First-principles data

Calculations on a single Cu adatom on Co(0001) with Ru in a quarter of its top layer with RPBE (remark: the added element's arrangement is assumed) yield a dTS(ad–Co), shortest, lowest-barrier hop of 2.37 Å, a height above the topmost atom of the clean surface at the saddle point of the lowest-barrier hop of 1.97 Å, an atoms-in-molecules (AIM) charge at the saddle point of the minimum-barrier hop of 0.07 e and an absolute value of the Hirshfeld-projected spin moment on the adatom, easiest-hop TS of 0.08 μB.